Computed values

| crystal | system | functional | remark | energy barrier [eV] | reverse activation barrier Ea,r with respect to the adsorbed products [eV] | effective activation barrier E_eff (maximum height of any state above any preceding state, desorption included) [eV] |
|---|---|---|---|---|---|---|
| OH-terminated amorphous SiO₂ (4.1 OH nm⁻²) | reaction O-H* + O-La(C5H5)2* → (O)2La(C5H5)* + CpH (later ligand exchange; following O-H* + LaCp3 → O-La(C5H5)2* + CpH; the grafted La is bonded to one O and two OH of the surface), simulation cell of area 1.45 nm² | HSE06-D3(BJ)//r²SCAN+rVV10 | r2SCAN+rVV10 missed its lab check on barriers; a higher saddle may lie on the way; one patch of a glass that a learned potential made | 0.89 | 0.87 | 0.89 |